{"formula": "V_O near the a-La2O3/a-SiO2 interface", "case": "4-coordinated site (all La) in amorphous La2O3, 1.5 Å away from interface 2", "xc": "HISS", "remark": "one site in one model; a nearby site is lower; a lower state of another sort isn't counted; not converged with the cell's size; a lower structure may be missing; the same calculation in HSE06 missed its lab check", "(+2/+1) charge transition level above the VBM of amorphous La2O3 [eV]": 3.98}